DFT results

compound & symmetry & method & remark & E_form [eV per atom] \\
\hline
chalcopyrite CuGaS2 & I-42d & WC & doubtful: it includes the strain energy of another functional's geometry & -0.61 \\
Ga2Al3As2Sb2P & Cm & DFT-PBE & - & -0.30 \\
Cs2PdBiAs & Amm2 & DFT-PBE & - & -0.46 \\
chalcopyrite LiInTe2 & - & DFT-PBE & - & -0.64 \\